Calculated properties

Task: estimate the GGA-PBE result for PdNi7 in Pmmm, No. 47.
Answer: calculated band gap 0.00 eV

When NiPt (disordered, Fm-3m) is measured, the saturation moment per atom is 0.25 μB (disordered, vibrating sample magnetometer).
Task: estimate the GGA-PBEsol result for NiPt in P-6m2, No. 187.
Answer: total magnetic moment per atom 0.51 μB per atom

Q: What does GGA-PBE give for MoReTe4 in P-6m2, No. 187 (remark: doubtful: it includes the strain energy of another functional's geometry)?
A: The E_form is -0.04 eV per atom.

Q: What does PBE0@PBE give for In5Al2N7 in C2, No. 5 (+1.6% equibiaxial strain in (001))?
A: The calculated minimum direct band gap is 1.993 eV.